Relaxed structures from a DFT study of F on S's site at the intrinsic stacking fault on (111) in ZnS (F-43m)

They can include metastable forms and reference structures, such as a clean host or a free molecule. Learned potentials proposed many of the starting structures, and made any amorphous part.

A guest at one site (FS95Zn96, charge +1), relaxed in r2SCAN:
192
Lattice="11.4345 -6.6017 0 0 13.2034 0 0 0 24.9151" pbc="T T T"
Zn 9.515 -3.282 0.013
Zn 5.738 3.313 0.001
Zn 1.915 9.882 0.013
Zn 11.015 6.36 0.158
S 9.502 -3.302 2.329
S 3.756 0.02 2.266
S 7.597 -0.002 2.319
S 11.419 -0.026 2.317
S 1.895 3.244 2.266
S 5.709 3.297 2.324
S 9.519 3.289 2.324
S 3.796 6.581 2.318
S 7.607 6.6 2.324
S 1.891 9.881 2.329
S 5.687 9.903 2.317
S 11.42 6.594 2.357
Zn 11.404 -4.382 3.111
Zn 5.679 -1.094 3.082
Zn 9.502 -1.098 3.115
Zn 3.809 2.199 3.114
Zn 7.609 2.193 3.117
Zn 11.419 2.173 3.113
Zn 1.892 5.466 3.082
Zn 5.703 5.494 3.117
Zn 9.485 5.477 3.144
Zn 3.799 8.779 3.115
Zn 7.591 8.803 3.113
Zn 1.907 12.068 3.111
S 11.423 -4.407 5.429
S 5.691 -1.1 5.412
S 9.511 -1.105 5.437
S 3.799 2.194 5.431
S 7.612 2.194 5.441
S 11.423 2.187 5.436
S 1.892 5.479 5.412
S 5.706 5.495 5.441
S 3.799 8.79 5.437
S 7.605 8.8 5.436
S 1.894 12.097 5.429
S 9.515 5.494 5.453
Zn 7.598 -2.199 6.212
Zn 11.419 -2.205 6.219
Zn 1.895 1.094 6.22
Zn 5.705 1.093 6.22
Zn 9.516 1.094 6.228
Zn 3.799 4.395 6.22
Zn 7.605 4.391 6.233
Zn 11.427 4.387 6.222
Zn 1.894 7.681 6.212
Zn 5.705 7.695 6.228
Zn 9.512 7.703 6.222
Zn 3.8 10.992 6.219
S 7.611 -2.202 8.542
S 11.426 -2.205 8.546
S 1.897 1.096 8.546
S 5.707 1.095 8.547
S 3.802 4.396 8.547
S 11.429 4.396 8.548
S 1.898 7.692 8.542
S 9.521 7.7 8.548
S 3.803 10.998 8.546
S 9.521 1.096 8.554
S 7.615 4.397 8.557
S 5.709 7.698 8.554
Zn 9.518 -3.301 9.332
Zn 3.803 -0.005 9.335
Zn 7.614 -0.004 9.336
Zn 11.428 -0.005 9.336
Zn 1.897 3.296 9.335
Zn 5.707 3.295 9.337
Zn 9.523 3.297 9.338
Zn 3.803 6.596 9.336
Zn 7.616 6.599 9.338
Zn 11.427 6.598 9.335
Zn 1.9 9.894 9.332
Zn 5.71 9.9 9.336
S 5.715 -3.3 11.672
S 9.526 -3.301 11.669
S 3.807 -0.001 11.671
S 7.619 -0.002 11.673
S 1.902 3.299 11.671
S 5.712 3.299 11.673
S 9.528 3.301 11.673
S -0.001 6.6 11.672
S 3.807 6.6 11.673
S 7.622 6.602 11.673
S 11.432 6.601 11.671
S 1.904 9.901 11.669
Zn 9.529 -5.501 12.455
Zn 7.623 -2.203 12.457
Zn 11.432 -2.202 12.455
Zn 1.903 1.099 12.456
Zn 5.713 1.098 12.455
Zn 9.526 1.099 12.45
Zn 3.807 4.4 12.455
Zn 7.619 4.4 12.452
Zn 1.903 7.704 12.457
Zn 5.714 7.702 12.45
Zn 0 11.003 12.455
Zn 3.808 11.002 12.455
S 9.535 -5.5 14.797
S 3.815 -2.197 14.797
S 7.633 -2.203 14.799
S 1.909 1.103 14.798
S 5.718 1.1 14.797
S 9.531 1.102 14.79
S 0.004 4.403 14.797
S 3.811 4.403 14.797
S 7.623 4.401 14.792
S 1.908 7.713 14.799
S 5.719 7.704 14.79
S 0.004 11.008 14.797
Zn 5.722 -3.3 15.563
Zn 9.539 -3.303 15.578
Zn 0.006 0.004 15.574
Zn 3.813 0.001 15.572
Zn 7.627 0 15.563
Zn 1.907 3.302 15.572
Zn 5.718 3.302 15.566
Zn 9.531 3.303 15.558
Zn 0.003 6.606 15.563
Zn 3.813 6.606 15.563
Zn 7.625 6.604 15.558
Zn 1.909 9.913 15.578
S 5.728 -3.298 17.904
S 9.552 -3.306 17.925
S 0.009 0.006 17.922
S 3.818 0.005 17.918
S 7.633 0.001 17.904
S 1.912 3.305 17.918
S 5.722 3.304 17.909
S 9.536 3.304 17.898
S 0.007 6.61 17.904
S 3.817 6.611 17.904
S 7.629 6.607 17.898
S 1.913 9.926 17.925
Zn 7.633 -4.398 18.669
Zn 1.914 -1.078 18.707
Zn 5.729 -1.099 18.669
Zn 9.54 -1.097 18.671
Zn 0.023 2.197 18.707
Zn 3.819 2.205 18.675
Zn 7.633 2.203 18.664
Zn 1.912 5.512 18.669
Zn 5.724 5.509 18.664
Zn 9.53 5.503 18.66
Zn 0.007 8.81 18.67
Zn 3.819 8.811 18.671
S 7.637 -4.397 21.014
S 5.729 -1.099 21.013
S 9.541 -1.1 21.015
S 3.843 2.219 21.034
S 7.644 2.206 21.008
S 1.913 5.511 21.013
S 5.732 5.517 21.008
S 9.527 5.501 21.006
S 0.01 8.813 21.014
S 3.818 8.813 21.015
S 1.914 -1.06 21.081
S 0.039 2.188 21.081
Zn 3.828 -2.199 21.782
Zn 7.635 -2.197 21.784
Zn 1.971 1.139 21.801
Zn 5.753 1.1 21.769
Zn 9.543 1.101 21.782
Zn 0.009 4.415 21.782
Zn 3.829 4.433 21.769
Zn 7.623 4.401 21.784
Zn 11.426 4.41 21.763
Zn 1.914 7.711 21.784
Zn 5.725 7.714 21.782
Zn 9.531 7.691 21.763
F 2.254 1.301 23.994
S 7.611 -2.205 24.123
S 3.765 -2.143 24.12
S 5.716 1.124 24.106
S 9.531 1.062 24.121
S 0.026 4.333 24.12
S 3.831 4.388 24.106
S 7.634 4.408 24.125
S 11.43 4.364 24.115
S 1.896 7.695 24.123
S 5.685 7.724 24.121
S 9.494 7.717 24.115
Zn 5.686 -3.272 24.906
Zn 7.609 -0.01 24.908
Zn 3.828 0.054 24.867
Zn 9.504 3.245 24.911
Zn 1.961 3.29 24.867
Zn 0.009 6.561 24.906
Zn 3.796 6.595 24.908
Zn 7.562 6.609 24.911

A guest at one site (FS95Zn96, charge +1), relaxed in r2SCAN:
192
Lattice="11.4345 -6.6017 0 0 13.2034 0 0 0 24.9151" pbc="T T T"
Zn 9.521 -3.275 0.004
Zn 5.725 3.327 0.004
Zn 1.906 9.873 0.02
Zn 4.143 -0.176 0.113
Zn 11.103 6.425 0.113
S 1.906 3.245 2.236
S 9.52 -3.303 2.323
S 0.014 -0.001 2.338
S 3.798 -0.001 2.337
S 7.618 -0.004 2.318
S 5.726 3.299 2.323
S 9.536 3.293 2.32
S 0 6.579 2.314
S 3.812 6.579 2.314
S 7.629 6.598 2.318
S 1.906 9.875 2.332
S 5.71 9.895 2.32
Zn 11.43 -4.379 3.105
Zn 5.732 -1.118 3.13
Zn 9.525 -1.102 3.113
Zn 3.817 2.223 3.105
Zn 7.629 2.195 3.114
Zn 11.429 2.171 3.115
Zn 1.906 5.458 3.07
Zn 5.722 5.499 3.113
Zn 9.514 5.484 3.13
Zn 3.817 8.773 3.115
Zn 7.618 8.796 3.114
Zn 1.906 12.055 3.119
S 5.714 -1.105 5.442
S 9.527 -1.105 5.436
S 0.002 2.196 5.424
S 3.809 2.196 5.424
S 7.625 2.196 5.437
S 1.906 5.479 5.403
S 5.72 5.497 5.436
S 9.532 5.496 5.442
S 0 8.79 5.436
S 3.812 8.79 5.436
S 7.622 8.798 5.437
S 1.906 12.097 5.434
Zn 9.529 -5.501 6.22
Zn 7.625 -2.206 6.226
Zn 1.906 1.098 6.218
Zn 5.717 1.1 6.22
Zn 9.527 1.094 6.227
Zn 0.001 4.398 6.217
Zn 3.811 4.398 6.217
Zn 7.622 4.396 6.226
Zn 1.906 7.678 6.208
Zn 5.719 7.695 6.227
Zn 0.002 10.989 6.224
Zn 3.81 10.989 6.224
S 9.531 -5.502 8.546
S 1.906 1.099 8.543
S 5.715 1.1 8.546
S 0.001 4.4 8.543
S 3.811 4.4 8.543
S 1.906 7.694 8.538
S 0.001 11 8.548
S 3.81 11 8.548
S 7.622 -2.201 8.55
S 9.528 1.099 8.552
S 7.624 4.4 8.551
S 5.718 7.7 8.552
Zn 5.717 -3.302 9.337
Zn 9.53 -3.301 9.334
Zn 0.001 -0.002 9.333
Zn 3.81 -0.002 9.333
Zn 7.621 0 9.335
Zn 1.906 3.3 9.332
Zn 5.716 3.301 9.334
Zn 9.529 3.3 9.337
Zn 0.001 6.599 9.334
Zn 3.81 6.599 9.334
Zn 7.625 6.602 9.335
Zn 1.906 9.895 9.332
S 5.717 -3.296 11.671
S 9.53 -3.297 11.669
S 0.001 0.004 11.669
S 3.81 0.004 11.669
S 7.621 0.004 11.67
S 1.906 3.304 11.668
S 5.716 3.305 11.669
S 9.53 3.306 11.671
S 0.002 6.606 11.669
S 3.81 6.606 11.669
S 7.625 6.606 11.67
S 1.906 9.906 11.667
Zn 9.529 1.104 12.448
Zn 5.717 7.706 12.448
Zn 9.531 -5.497 12.453
Zn 3.81 -2.196 12.453
Zn 7.625 -2.197 12.451
Zn 1.906 1.104 12.453
Zn 5.715 1.105 12.453
Zn 0.001 4.405 12.452
Zn 3.81 4.405 12.452
Zn 7.622 4.405 12.451
Zn 1.906 7.709 12.456
Zn 0.002 11.007 12.453
S 9.533 -5.494 14.793
S 3.811 -2.19 14.794
S 7.627 -2.194 14.791
S 1.906 1.11 14.794
S 5.714 1.108 14.793
S 9.529 1.109 14.787
S 0.002 4.411 14.792
S 3.81 4.411 14.792
S 7.62 4.408 14.791
S 1.906 7.721 14.797
S 5.717 7.711 14.787
S 0.001 11.014 14.794
Zn 5.719 -3.292 15.558
Zn 9.533 -3.293 15.565
Zn 0.003 0.009 15.57
Zn 3.809 0.009 15.57
Zn 7.623 0.009 15.556
Zn 1.906 3.31 15.566
Zn 5.713 3.309 15.565
Zn 9.528 3.309 15.558
Zn 0.001 6.614 15.56
Zn 3.811 6.614 15.56
Zn 7.623 6.61 15.556
Zn 1.906 9.922 15.579
S 5.718 -3.289 17.898
S 9.536 -3.29 17.908
S 0.002 0.015 17.915
S 3.81 0.014 17.915
S 7.623 0.013 17.896
S 1.906 3.315 17.909
S 5.71 3.311 17.908
S 9.528 3.312 17.898
S 0.001 6.62 17.9
S 3.811 6.62 17.9
S 7.623 6.615 17.896
S 1.906 9.94 17.926
Zn 7.624 -4.388 18.662
Zn 1.906 -1.063 18.715
Zn 5.721 -1.09 18.659
Zn 9.53 -1.085 18.66
Zn 0.007 2.213 18.682
Zn 3.805 2.213 18.682
Zn 7.622 2.213 18.662
Zn 1.906 5.52 18.666
Zn 5.717 5.517 18.66
Zn 9.525 5.512 18.659
Zn 0.001 8.82 18.666
Zn 3.81 8.82 18.666
S 7.622 -4.387 21.007
S 5.723 -1.092 21.006
S 9.524 -1.079 21.003
S 0 2.219 21.039
S 3.813 2.219 21.039
S 7.624 2.215 21.007
S 1.906 5.518 21.009
S 5.723 5.522 21.003
S 9.524 5.51 21.006
S 0.004 8.824 21.011
S 3.808 8.824 21.011
S 1.906 -1.027 21.088
Zn 9.522 -5.497 21.751
Zn 3.816 -2.18 21.758
Zn 7.63 -2.19 21.778
Zn 11.425 -2.169 21.767
Zn 5.725 1.104 21.751
Zn 9.532 1.118 21.773
Zn 1.906 1.184 21.84
Zn 3.822 4.433 21.767
Zn 7.616 4.412 21.778
Zn 11.43 4.422 21.758
Zn 1.906 7.717 21.777
Zn 5.715 7.72 21.773
F 1.907 1.449 23.881
S 9.508 -5.477 24.105
S 7.613 -2.199 24.12
S 11.432 -2.224 24.104
S 5.738 1.125 24.105
S 9.545 1.09 24.114
S 3.814 4.378 24.104
S 7.633 4.402 24.12
S 1.906 7.697 24.118
S 5.702 7.692 24.114
S 0.015 10.989 24.112
S 3.797 10.989 24.112
Zn 1.906 3.272 24.814
Zn 7.653 -0.002 24.905
Zn 9.519 3.274 24.908
Zn 0.012 6.581 24.902
Zn 3.799 6.581 24.903
Zn 7.593 6.6 24.905
Zn 5.727 9.875 24.908

A guest at one site (FS95Zn96, charge +1), relaxed in r2SCAN:
192
Lattice="11.4345 -6.6017 0 0 13.2034 0 0 0 24.9151" pbc="T T T"
Zn 9.503 -3.285 0.001
Zn 0.017 0.09 0.008
Zn 1.837 3.242 0.008
Zn 5.716 3.328 0.011
Zn 1.882 9.891 0.011
Zn 4.15 -0.195 0.142
S 9.526 -3.298 2.328
S 0.023 0.02 2.319
S 7.623 0.005 2.323
S 1.901 3.272 2.319
S 5.728 3.305 2.329
S 9.543 3.309 2.32
S 0.001 6.593 2.323
S 3.812 6.587 2.32
S 7.631 6.606 2.323
S 1.908 9.893 2.329
S 5.714 9.901 2.323
S 3.804 0.005 2.358
Zn 7.624 -4.4 3.116
Zn 11.424 -4.394 3.135
Zn 5.739 -1.112 3.137
Zn 9.529 -1.1 3.116
Zn 3.825 2.229 3.124
Zn 7.639 2.207 3.111
Zn 1.905 5.489 3.102
Zn 5.727 5.509 3.115
Zn 9.54 5.509 3.102
Zn -0.001 8.792 3.115
Zn 3.814 8.786 3.111
Zn 1.888 12.078 3.124
S 7.622 -4.401 5.44
S 1.908 -1.101 5.441
S 5.719 -1.101 5.449
S 9.529 -1.099 5.44
S 3.814 2.2 5.441
S 7.628 2.203 5.436
S 1.907 5.494 5.429
S 5.721 5.502 5.439
S 9.536 5.505 5.429
S 0.002 8.8 5.439
S 3.812 8.798 5.436
S 11.433 -4.399 5.451
Zn 7.629 -2.203 6.229
Zn 1.906 1.101 6.226
Zn 5.724 1.105 6.224
Zn 9.53 1.101 6.225
Zn 0 4.406 6.226
Zn 3.814 4.404 6.223
Zn 7.63 4.405 6.218
Zn 1.907 7.695 6.218
Zn 5.718 7.701 6.225
Zn 9.526 7.701 6.226
Zn -0.001 11 6.223
Zn 3.811 10.996 6.224
S 7.625 4.403 8.547
S 1.906 7.701 8.547
S 9.528 -5.501 8.553
S 3.811 -2.201 8.551
S 7.623 -2.2 8.555
S 1.906 1.101 8.552
S 5.718 1.102 8.551
S 9.529 1.102 8.552
S 0 4.403 8.553
S 3.812 4.402 8.55
S 5.717 7.702 8.552
S 0 11.004 8.55
Zn 5.717 -3.301 9.335
Zn 9.53 -3.301 9.336
Zn 0 0 9.335
Zn 3.812 0 9.334
Zn 7.623 0.002 9.335
Zn 1.906 3.302 9.335
Zn 5.719 3.303 9.332
Zn 9.528 3.303 9.334
Zn 0 6.603 9.335
Zn 3.81 6.602 9.334
Zn 7.622 6.602 9.335
Zn 1.905 9.901 9.332
S 11.433 -6.6 11.672
S 5.715 -3.299 11.671
S 9.528 -3.3 11.673
S 3.81 0.002 11.671
S 7.621 0.002 11.671
S 11.433 0.002 11.671
S 1.904 3.302 11.672
S 5.716 3.303 11.67
S 9.527 3.303 11.671
S 3.809 6.603 11.671
S 7.622 6.603 11.671
S 1.904 9.904 11.67
Zn 3.809 -2.199 12.449
Zn 7.621 -2.199 12.448
Zn 5.715 1.103 12.449
Zn 9.527 1.103 12.449
Zn 5.715 7.703 12.449
Zn 9.527 -5.5 12.451
Zn 11.433 -2.199 12.451
Zn 1.904 1.102 12.45
Zn 3.81 4.403 12.45
Zn 7.621 4.403 12.45
Zn 11.433 4.403 12.45
Zn 1.904 7.704 12.45
S 9.525 -5.499 14.794
S 3.807 -2.197 14.792
S 7.618 -2.197 14.789
S 11.431 -2.197 14.794
S 1.902 1.103 14.793
S 5.713 1.103 14.792
S 9.526 1.103 14.79
S 3.808 4.403 14.792
S 7.62 4.404 14.791
S 11.431 4.404 14.792
S 1.902 7.704 14.791
S 5.714 7.704 14.79
Zn 11.431 -6.599 15.561
Zn 5.714 -3.3 15.556
Zn 9.523 -3.297 15.556
Zn 3.808 0.003 15.558
Zn 7.621 0.004 15.557
Zn 11.431 0.004 15.562
Zn 1.902 3.304 15.561
Zn 5.714 3.304 15.558
Zn 9.525 3.303 15.56
Zn 3.809 6.605 15.56
Zn 7.618 6.604 15.562
Zn 1.902 9.904 15.558
S 11.429 -6.597 17.908
S 9.514 -3.292 17.9
S 3.806 0.004 17.906
S 7.62 0.006 17.898
S 11.429 0.006 17.904
S 1.9 3.304 17.908
S 5.718 3.307 17.903
S 9.524 3.304 17.902
S 3.807 6.605 17.902
S 7.615 6.604 17.904
S 1.901 9.9 17.903
S 5.711 9.904 17.898
Zn 11.413 -4.388 18.646
Zn 3.818 2.211 18.649
Zn 1.9 12.093 18.649
Zn 5.719 -1.1 18.654
Zn 9.524 -1.091 18.671
Zn 7.622 2.203 18.67
Zn 11.426 2.205 18.675
Zn 1.9 5.511 18.667
Zn 5.71 5.507 18.675
Zn 9.518 5.502 18.667
Zn 3.81 8.803 18.67
Zn 7.613 8.803 18.671
S 11.396 -4.379 21.017
S 5.726 -1.105 21
S 9.523 -1.091 21.014
S 3.823 2.212 21.025
S 7.618 2.204 21.014
S 11.43 2.214 21.019
S 1.9 5.514 21.011
S 5.704 5.499 21.019
S 9.515 5.501 21.011
S 3.807 8.806 21.014
S 7.612 8.804 21.014
S 1.902 12.088 21.025
Zn 1.885 1.113 21.406
Zn 3.84 -2.202 21.767
Zn 7.63 -2.204 21.792
Zn 11.431 -2.163 21.792
Zn 5.733 1.078 21.767
Zn 9.527 1.109 21.791
Zn 3.794 4.429 21.801
Zn 7.609 4.403 21.792
Zn 11.402 4.403 21.801
Zn 1.898 7.714 21.792
Zn 5.71 7.701 21.791
Zn 9.495 7.687 21.792
S 9.538 -5.48 24.121
S 7.604 -2.189 24.128
S 11.421 -2.219 24.121
S 5.727 1.121 24.112
S 9.551 1.128 24.127
S 3.758 4.325 24.132
S 7.625 4.403 24.127
S 1.906 7.7 24.127
S 5.705 7.67 24.127
S 3.799 10.985 24.112
S 0.04 11.088 24.132
F 1.584 1.287 24.356
Zn 7.663 0.015 24.911
Zn 9.557 3.342 24.909
Zn 0.006 6.593 24.912
Zn 3.791 6.558 24.909
Zn 7.634 6.602 24.912
Zn 5.725 9.862 24.911
